## orthorhombic Ta1 W1(010) surface (#65), film 13.9 angstroms in thickness
SevenNet-0 (machine-learned potential) results
surface energy γ: 2.6 J/m^2

## tetragonal Bi1 Na1(110) surface (#123), film 12.2 angstroms in thickness
DFT-PBEsol results
remark: doubtful: it includes the strain energy of another functional's geometry
surface energy γ: 0.4 J/m^2